Calculated properties

PET-OMat-S (machine-learned potential) predicts that Pt2AuAg (P2/m, #10) (-1.5% biaxial strain in the (001) plane) has an E_strained − E_unstrained of 7.377 meV atom⁻¹ and a half-trace of the in-plane stress tensor (compression negative) of -4.953 GPa.
PET-OMat-S (machine-learned potential) gives FeSi-type RuSi (P213) a bulk elastic modulus of 192 GPa.